Simulation summary

At the DFT (r2SCAN) level, Ag2O3 (space group #43) (at a temperature of 300 K) shows a phonon thermal conductivity of 24 W/mK, a monoisotopic lattice thermal conductivity of 24 W/mK, a phonon thermal conductivity κph in grains of size 100 nm of 12 W/mK, a thermal diffusivity α (lattice only) of 9.1 mm²/s, a volumetric heat capacity at constant volume of 2.59 MJ/(m³ K) and an anharmonic linewidth/frequency (heat-capacity-weighted, %) of 0.54.
According to DFT (r2SCAN), Mg3MoO6 (space group R3) has a vibrational frequency with the highest IR intensity of 492 cm⁻¹, a band strength A of the most intense IR absorption of 1780 km/mol, a total integrated IR intensity of 10061 km/mol and a highest polar longitudinal optical phonon frequency of 811 cm⁻¹.
According to r2SCAN+rVV10, β-TeO2 (space group #61) has a square root of the per-axis mean-square displacement (MSD) of Te at 298 K of 0.097 Å and a square root of the per-axis mean-square displacement (MSD) of O at 298 K of 0.117 Å.
At the DFT (r2SCAN) level, KSbF6 (space group P42/mcm) (remark: has imaginary modes) shows a min. phonon freq. (imag. as negative) of -28 cm⁻¹, a high-frequency edge of the phonon DOS of 687 cm⁻¹ and a frequency of the uppermost LO branch as q → 0 of 687 cm⁻¹.
At the DFT (r2SCAN) level, Na3SbS4 (space group #217) (remark: signs depend on the cell's orientation) shows a second-order nonlinear coefficient d14 of 14.8 pm/V.
At the HSE06 + spin-orbit coupling level, electrons as charge carriers in NH4NaPO3F·H2O (space group #7) shows a Seebeck coefficient S at T = 300 K and doping concentration 1e+18 cm⁻³ of -409 μV/K, a Seebeck coefficient S at T = 300 K and doping concentration 1e+19 cm⁻³ of -218 μV/K and a Seebeck coefficient S at T = 300 K and doping concentration 1e+20 cm⁻³ of -71 μV/K.
At the r2SCAN + spin-orbit coupling level, CdZnSn2Sb4 (space group I-4) (remark: The undoped crystal's own electrons and holes change the coefficient by 10 μV/K or more up to 10¹⁹ per cm³ at 300 K, up to 10¹⁹ at 600 K and up to 10²⁰ at 900 K, and the second set's often at heavier doping and lower temperature too. Those values, of which some even have their sign reversed, hang on the gap, and on giving electrons and holes the same relaxation time. r2SCAN usually makes a gap too narrow) shows a thermoelectric power of the undoped crystal parallel to the a axis at 300 K of -94 μV/K, a thermoelectric power of the undoped crystal parallel to the a axis at 600 K of -102 μV/K, a thermoelectric power of the undoped crystal parallel to the a axis at 900 K of -98 μV/K, an intrinsic Scc(300 K) of -83 μV/K, an intrinsic Scc(600 K) of -76 μV/K and an intrinsic Scc(900 K) of -64 μV/K.
At the PBEsol + spin-orbit coupling level, CsCl-type IrGa (space group #221) shows a plasma energy ħω_p of 4.7 eV, an rms Fermi velocity √⟨v_F²⟩ of 0.69 ×10⁶ m/s, an ω_log of 8.5 meV, a λ-weighted rms phonon frequency √⟨ω²⟩ of 12 meV, a λ⟨ω²⟩ of 34 meV² and a phonon energy at 50% of the integrated e-ph coupling strength λ of 10 meV.
According to DFT (r2SCAN), Li2CaGeO4 (space group I-42m) (remark: without LO-TO splitting) has a highest optical phonon frequency at Γ of 732 cm⁻¹.
At the HSE06 + spin-orbit coupling level, hole-type charge carriers in Ru3Al2Si3 (space group #2) shows a Seebeck coefficient S at T = 900 K and doping concentration 1e+18 cm⁻³ of 346 μV/K, a Seebeck coefficient S at T = 900 K and doping concentration 1e+19 cm⁻³ of 364 μV/K, a Seebeck coefficient S at T = 900 K and doping concentration 1e+20 cm⁻³ of 212 μV/K and a Seebeck coefficient S at T = 900 K and doping concentration 1e+21 cm⁻³ of 77 μV/K.
According to DFT (r2SCAN), Mg2ZnSeS2 (space group #36) (remark: without LO-TO splitting) has a highest optical phonon frequency at Γ of 344 cm⁻¹.
According to DFT (r2SCAN), Sr2RhZrO6 (space group #12) has a Rh–O nearest-neighbor distance of 1.98 Å, a Zr–O nearest-neighbor distance of 2.07 Å and a Sr–O nearest-neighbor distance of 2.56 Å.
At the r2SCAN+rVV10 level, Rb2S3 (space group Cmc21) shows a square root of the per-axis mean-square displacement (MSD) of Rb at 0 K of 0.055 Å and a square root of the per-axis mean-square displacement (MSD) of S at 0 K of 0.063 Å.
According to r2SCAN+rVV10, SmSI (space group #166) has a root-mean-square displacement of samarium along the c axis at 298 K of 0.119 Å, an rms thermal displacement of Sm atoms normal to the c axis at 298 K of 0.108 Å, a root-mean-square displacement of sulfur along the c axis at 298 K of 0.120 Å, an rms thermal displacement of S atoms normal to the c axis at 298 K of 0.110 Å, a root-mean-square displacement of iodine along the c axis at 298 K of 0.118 Å and an rms thermal displacement of I atoms normal to the c axis at 298 K of 0.135 Å.
According to DFT (r2SCAN), CaAg2O4 (space group #88) has an optical dielectric constant of 7.41, an ε_ion of 4.09, an optical refractive index of 2.72, a double refraction of 0.515, a reflectance R (hν < Eg) of 0.214 and an electronic contribution to the polarizability of 14.4 Å³ per formula unit.
According to DFT (r2SCAN), AgZnScF6 (space group #163) (remark: without LO-TO splitting) has a highest optical phonon frequency at Γ of 535 cm⁻¹.